Simulation summary

At the DFT-PBEsol level, a single Rh adatom on Rh(111) with Cr in a quarter of its top layer (remark: the added element's arrangement is assumed) shows a distance to the nearest Rh atom (at the easiest hop's saddle) of 2.39 Å, a height above the clean surface's outermost atom (at the easiest hop's saddle) of 1.90 Å, a Bader charge (at the easiest hop's saddle) of -0.09 e and a magnitude of its Hirshfeld spin moment (at the easiest hop's saddle) of 0.11 μB.